Computed values

Formula	Symmetry	System	Method	Remark	Result
AlIr	Pm-3m	freestanding [110]-oriented nanowire, 0.49 nm in diameter,, wire stoichiometry Al3Ir3, 6 atoms in the 1D unit cell, temperature 300 K, axial current flow	PBEsol on rescaled r²SCAN geometries	not checked against measurements; functionals differ widely on its moments; its moments gain little, and may vanish with more k-points; gapped, so only thermal carriers conduct and the value is very unsure	ballistic conductance 1.68 G₀; ballistic conductance per unit cross-sectional area 0.686 ×10¹⁵ S/m²; area-normalized ballistic conductance relative to bulk 2.14; conductivity relative to bulk at the same constant relaxation time 0.984
WSi2	I4/mmm	free-standing 0.48 nm diameter [110] nanowire, 6 atoms per repeat, as W2Si4, 300 K, current along the wire	RPBE on rescaled r²SCAN geometries	not checked against measurements; partly reconstructed from the ideal cut; run without spin, though it may be magnetic	ballistic conductance 2.24 G₀; ballistic conductance per unit cross-sectional area 0.958 ×10¹⁵ S/m²; area-normalized ballistic conductance relative to bulk 7.21; conductivity relative to bulk at the same constant relaxation time 5.33
TaP	I41md	freestanding [100]-oriented nanowire, 0.98 nm in diameter,, wire stoichiometry Ta8P8, 16 atoms in the 1D unit cell, temperature 300 K, axial current flow	DFT-r2SCAN	not checked against measurements; magnetic here, unlike the bulk, perhaps spuriously	ballistic-limit conductance (chemical potential shift Δμ = -0.2 eV) 1.48 G₀; ballistic-limit conductance (chemical potential shift Δμ = -0.1 eV) 2.27 G₀; ballistic-limit conductance (chemical potential shift Δμ = +0.1 eV) 1.62 G₀; ballistic-limit conductance (chemical potential shift Δμ = +0.2 eV) 2.60 G₀
RhSi	Pnma	freestanding [010]-oriented nanowire, 1.06 nm in diameter,, wire stoichiometry Rh10Si10, 20 atoms in the 1D unit cell, temperature 300 K, axial current flow	PBEsol on rescaled r²SCAN geometries	not checked against measurements; partly reconstructed from the ideal cut	ballistic-limit conductance (chemical potential shift Δμ = -0.2 eV) 5.68 G₀; ballistic-limit conductance (chemical potential shift Δμ = -0.1 eV) 5.80 G₀; ballistic-limit conductance (chemical potential shift Δμ = +0.1 eV) 5.94 G₀; ballistic-limit conductance (chemical potential shift Δμ = +0.2 eV) 5.84 G₀